DFT results

pair of neutral Al and Os atoms in vacuum, lowest state found, referenced to the free atoms by scalar-relativistic CCSD(T) (remark: not checked against measurements; lacks spin-orbit coupling, which matters here) => interaction energy (0.9 Å apart) 180.0 eV, interaction energy (1 Å apart) 113.3 eV, interaction energy (1.1 Å apart) 71.57 eV, interaction energy (1.2 Å apart) 45.76 eV, interaction energy (1.3 Å apart) 29.68 eV, interaction energy (1.4 Å apart) 18.79 eV
pair of neutral Se and Kr atoms in vacuum, lowest state found, referenced to the free atoms by scalar-relativistic Hartree-Fock (remark: not checked against measurements) => interaction energy (0.7 Å apart) 621.6 eV, interaction energy (0.8 Å apart) 375.5 eV, interaction energy (0.9 Å apart) 241.3 eV, interaction energy (1 Å apart) 161.0 eV, interaction energy (1.1 Å apart) 109.2 eV, interaction energy (1.2 Å apart) 74.25 eV
pair of neutral Y and Lu atoms in vacuum, lowest state found, referenced to the free atoms by scalar-relativistic ωB97M-V (remark: not checked against measurements) => interaction energy (1.4 Å apart) 39.93 eV, interaction energy (1.5 Å apart) 26.73 eV, interaction energy (1.6 Å apart) 17.99 eV, interaction energy (1.8 Å apart) 7.848 eV, interaction energy (2 Å apart) 3.158 eV, interaction energy (2.2 Å apart) 1.236 eV
isolated neutral W–W atom pair, lowest state found, referenced to the free atoms by scalar-relativistic r2SCAN (remark: not checked against measurements) => interaction energy (0.45 Å apart) 7239.5 eV, interaction energy (0.5 Å apart) 5085.8 eV, interaction energy (0.6 Å apart) 2571.2 eV, interaction energy (0.7 Å apart) 1382.1 eV, interaction energy (0.8 Å apart) 777.8 eV, interaction energy (0.9 Å apart) 448.5 eV
pair of neutral Co and As atoms in vacuum, lowest state found, referenced to the free atoms by scalar-relativistic r2SCAN (remark: not checked against measurements; r2SCAN's free Co atom has a configuration that isn't the lowest in CCSD(T)) => interaction energy (1.5 Å apart) 6.291 eV, interaction energy (1.6 Å apart) 2.742 eV, interaction energy (1.8 Å apart) -0.971 eV, interaction energy (2 Å apart) -2.196 eV
isolated neutral Pd–Pd atom pair, lowest state found, referenced to the free atoms by scalar-relativistic MP2 (remark: not checked against measurements) => interaction energy (0.4 Å apart) 5741.8 eV, interaction energy (0.5 Å apart) 3031.4 eV, interaction energy (0.6 Å apart) 1730.1 eV, interaction energy (0.7 Å apart) 992.8 eV, interaction energy (0.8 Å apart) 572.4 eV, interaction energy (0.9 Å apart) 342.4 eV
pair of neutral S and Au atoms in vacuum, lowest state found, referenced to the free atoms by scalar-relativistic Hartree-Fock (remark: not checked against measurements) => interaction energy (0.7 Å apart) 594.4 eV, interaction energy (0.8 Å apart) 361.3 eV, interaction energy (0.9 Å apart) 220.7 eV, interaction energy (1 Å apart) 136.6 eV, interaction energy (1.1 Å apart) 85.58 eV, interaction energy (1.2 Å apart) 54.29 eV
pair of neutral Rb and Lu atoms in vacuum, lowest state found, referenced to the free atoms by scalar-relativistic r2SCAN (remark: not checked against measurements) => interaction energy (2.4 Å apart) 1.641 eV, interaction energy (2.6 Å apart) 0.790 eV, interaction energy (2.8 Å apart) 0.302 eV, interaction energy (3 Å apart) 0.031 eV, interaction energy (3.25 Å apart) -0.109 eV
pair of neutral Br and Ir atoms in vacuum, lowest state found, referenced to the free atoms by scalar-relativistic CCSD(T) (remark: not checked against measurements; lacks spin-orbit coupling, which matters here) => interaction energy (1.8 Å apart) 1.309 eV, interaction energy (2 Å apart) -1.850 eV, interaction energy (2.2 Å apart) -2.815 eV
pair of neutral Sn and I atoms in vacuum, lowest state found, referenced to the free atoms by scalar-relativistic ωB97M-V (remark: not checked against measurements) => interaction energy (1.4 Å apart) 59.33 eV, interaction energy (1.5 Å apart) 40.21 eV, interaction energy (1.6 Å apart) 26.98 eV, interaction energy (1.8 Å apart) 11.10 eV, interaction energy (2 Å apart) 3.182 eV, interaction energy (2.2 Å apart) -0.626 eV
pair of neutral Li and Hf atoms in vacuum, lowest state found, referenced to the free atoms by scalar-relativistic ωB97M-V (remark: not checked against measurements; lacks spin-orbit coupling, which matters here) => interaction energy (2.2 Å apart) 0.108 eV, interaction energy (2.4 Å apart) -0.206 eV
an isolated pair of neutral Co and Ir atoms, lowest electronic state found, relative to the separate atoms by scalar-relativistic PBE0 (remark: not checked against measurements) => interaction energy (0.35 Å apart) 7421.4 eV, interaction energy (0.4 Å apart) 5012.0 eV, interaction energy (0.45 Å apart) 3504.6 eV, interaction energy (0.5 Å apart) 2517.6 eV, interaction energy (0.6 Å apart) 1346.6 eV, interaction energy (0.7 Å apart) 728.4 eV